{"compound": "monoclinic gallium sesquioxide", "system": "substitutional Cd on the Ga site (Cd(Ga)), 1×10²⁰ defects per cm³ on octahedral gallium sites, each of charge -1, ignoring scattering by free electrons and holes, mean over crystal directions", "method": "PBEsol (partly with r2SCAN force constants) + T-matrix and Boltzmann transport", "remark": "the same calculation in r2SCAN missed its lab check on dopants that give free carriers; the defect's scattering is probably a little low", "lattice thermal conductivity at 200 K [W/(m K)]": 21.2, "lattice thermal conductivity at 400 K [W/(m K)]": 10.5, "lattice thermal conductivity at 600 K [W/(m K)]": 7.11}
{"compound": "3C-carborundum", "system": "substitutional Ga on the C site (Ga(C)), defect conc. 1E20/cm3, q = +1, 2 unpaired e⁻, excl. free-carrier scattering", "method": "HSE06 (partly with r2SCAN force constants) + T-matrix and Boltzmann transport", "remark": "the same calculation in r2SCAN missed its lab check on dopants that give free carriers; the defect's scattering is probably a little low; leaves out scattering by the defect's spin or reorientation; may not be converged in the phonon mesh; rough, as its electronic state depends on the k-points", "lattice thermal conductivity at 200 K [W/(m K)]": 229, "lattice thermal conductivity at 400 K [W/(m K)]": 142, "lattice thermal conductivity at 600 K [W/(m K)]": 106}
{"compound": "cubic diamond (carbon)", "system": "substitutional La impurity (La(C)), charge-neutral paramagnetic centers with 1 unpaired electron, N_def = 1×10^20 cm^-3", "method": "HSE06 (partly with r2SCAN force constants) + T-matrix and Boltzmann transport", "remark": "the same calculation in r2SCAN missed its lab check; leaves out scattering by the defect's spin or reorientation; rough, as its electronic state depends on the k-points; the force constants are rough", "lattice thermal conductivity at 200 K [W/(m K)]": 514, "lattice thermal conductivity at 400 K [W/(m K)]": 377, "lattice thermal conductivity at 600 K [W/(m K)]": 355}
{"compound": "aluminium nitride", "system": "substitutional Ni on the Al site (Ni(Al)), charge state -1, 2 unpaired electrons, free-carrier scattering neglected, defect concentration 1 × 10²⁰ cm⁻³, directionally averaged", "method": "HSE06 (partly with r2SCAN force constants) + T-matrix and Boltzmann transport", "remark": "the same calculation in r2SCAN missed its lab check on dopants that give free carriers; the defect's scattering is probably a little low; leaves out scattering by the defect's spin or reorientation; from a small supercell, whose images affect the defect strongly; the force constants are rough", "lattice thermal conductivity at 200 K [W/(m K)]": 159, "lattice thermal conductivity at 400 K [W/(m K)]": 97.9, "lattice thermal conductivity at 600 K [W/(m K)]": 71.9}
{"compound": "cubic ZnTe", "system": "B on Zn's site, charge +1, no free-carrier scattering, 1e20 defects/cm³", "method": "r2SCAN + T-matrix and Boltzmann transport", "remark": "this method missed its lab check on dopants that give free carriers; the defect's scattering is probably a little low", "lattice thermal conductivity at 200 K [W/(m K)]": 20.6, "lattice thermal conductivity at 400 K [W/(m K)]": 10.6, "lattice thermal conductivity at 600 K [W/(m K)]": 6.77}
{"compound": "rutile SnO2", "space_group": "P42/mnm", "system": "interstitial Ni, charge +2, 2 unpaired electrons, no free-carrier scattering, 1e20 defects/cm³, averaged over directions", "method": "r2SCAN + T-matrix and Boltzmann transport", "remark": "this method missed its lab check on dopants that give free carriers; the defect's scattering is probably a little low; leaves out scattering by the defect's spin or reorientation", "lattice thermal conductivity at 200 K [W/(m K)]": 48.0, "lattice thermal conductivity at 400 K [W/(m K)]": 25.1, "lattice thermal conductivity at 600 K [W/(m K)]": 17.2}
{"compound": "wurtzite InN", "space_group": "P63mc", "system": "Zr on In's site, charge +1, no free-carrier scattering, 1e20 defects/cm³, averaged over directions", "method": "HSE06 (partly with r2SCAN force constants) + T-matrix and Boltzmann transport", "remark": "the same calculation in r2SCAN missed its lab check on dopants that give free carriers; the defect's scattering is probably a little low", "lattice thermal conductivity at 200 K [W/(m K)]": 144, "lattice thermal conductivity at 400 K [W/(m K)]": 67.6, "lattice thermal conductivity at 600 K [W/(m K)]": 44.0}
{"compound": "zinc-blende GeSi", "system": "substitutional Co on the Si site (Co(Si)), ordered host, 1×10²⁰ defects per cm³ in charge state 0, spin 2S = 1", "method": "r2SCAN + T-matrix and Boltzmann transport", "remark": "this method missed its lab check; leaves out scattering by the defect's spin or reorientation; rough, as its electronic state depends on the k-points; the real, disordered material conducts heat much less well", "lattice thermal conductivity at 200 K [W/(m K)]": 39.2, "lattice thermal conductivity at 400 K [W/(m K)]": 25.7, "lattice thermal conductivity at 600 K [W/(m K)]": 20.5}
{"compound": "monoclinic HfO2", "space_group": "P21/c", "system": "N on O's site, threefold O site, charge +4, 1 unpaired electron, N relaxed off the site, like an interstitial beside a vacancy, no free-carrier scattering, 1e20 defects/cm³, averaged over directions", "method": "r2SCAN + T-matrix and Boltzmann transport", "remark": "this method missed its lab check on dopants that give free carriers; the defect's scattering is probably a little low; leaves out scattering by the defect's spin or reorientation; the host's anharmonic force constants fit less well than usual", "lattice thermal conductivity at 200 K [W/(m K)]": 13.4, "lattice thermal conductivity at 400 K [W/(m K)]": 7.55, "lattice thermal conductivity at 600 K [W/(m K)]": 5.45}
{"compound": "α-Al2O3", "space_group": "R-3c", "system": "interstitial C, charge -2, no free-carrier scattering, 1e20 defects/cm³, averaged over directions", "method": "r2SCAN + T-matrix and Boltzmann transport", "remark": "this method missed its lab check on dopants that give free carriers; the defect's scattering is probably a little low", "lattice thermal conductivity at 200 K [W/(m K)]": 43.7, "lattice thermal conductivity at 400 K [W/(m K)]": 20.9, "lattice thermal conductivity at 600 K [W/(m K)]": 14.5}
{"compound": "magnesium monoxide", "system": "substitutional Ti on the Mg site (Ti(Mg)), defect charge +1, spin moment 1 μB, 1×10²⁰ defects per cm³, phonon-electron scattering not included", "method": "PBEsol (partly with r2SCAN force constants) + T-matrix and Boltzmann transport", "remark": "the same calculation in r2SCAN missed its lab check on dopants that give free carriers; the defect's scattering is probably a little low; leaves out scattering by the defect's spin or reorientation; sensitive to a small gap between the defect's levels", "lattice thermal conductivity at 200 K [W/(m K)]": 73.5, "lattice thermal conductivity at 400 K [W/(m K)]": 35.4, "lattice thermal conductivity at 600 K [W/(m K)]": 22.6}
{"compound": "bixbyite diindium trioxide", "system": "substitutional Cd on the In site (Cd(In)), In site with C2 symmetry, charge state -1, free-carrier scattering neglected, defect concentration 1 × 10²⁰ cm⁻³", "method": "r2SCAN + T-matrix and Boltzmann transport", "remark": "this method missed its lab check on dopants that give free carriers; the defect's scattering is probably a little low", "lattice thermal conductivity at 200 K [W/(m K)]": 21.9, "lattice thermal conductivity at 400 K [W/(m K)]": 9.40, "lattice thermal conductivity at 600 K [W/(m K)]": 6.24}
{"compound": "BN", "space_group": "F-43m", "system": "Cl on N's site, neutral, 1e20 defects/cm³", "method": "PBEsol (partly with r2SCAN force constants) + T-matrix and Boltzmann transport", "remark": "the same calculation in r2SCAN missed its lab check; from a small supercell, whose images affect the defect strongly", "lattice thermal conductivity at 200 K [W/(m K)]": 711, "lattice thermal conductivity at 400 K [W/(m K)]": 279, "lattice thermal conductivity at 600 K [W/(m K)]": 224}
{"compound": "cubic boron monoarsenide", "space_group": "F-43m, no. 216", "system": "substitutional Na on the B site (Na(B)), q = -2, Na relaxed off-site to a vacancy–interstitial-like geometry, no electron–phonon scattering, defect density 1e20 cm⁻³", "method": "HSE06 (partly with r2SCAN force constants) + T-matrix and Boltzmann transport", "remark": "the same calculation in r2SCAN missed its lab check on dopants that give free carriers; from a small supercell, whose images affect the defect strongly; rough, as a distortion around the defect is nearly unstable", "lattice thermal conductivity at 200 K [W/(m K)]": 128, "lattice thermal conductivity at 400 K [W/(m K)]": 81.7, "lattice thermal conductivity at 600 K [W/(m K)]": 66.3}